With rev-vdW-DF2, we obtain for Zr<sub>3</sub>Sc<sub>3</sub>Ru<sub>2</sub>Pt<sub>4</sub> (#139) (remark: doubtful: it includes the strain energy of another functional's geometry) a ΔH<sub>mix</sub> relative to Sc<sub>3</sub>RuPt<sub>2</sub> (P4/mmm) and Zr<sub>3</sub>RuPt<sub>2</sub> (P4/mmm) of -10.08 meV per atom.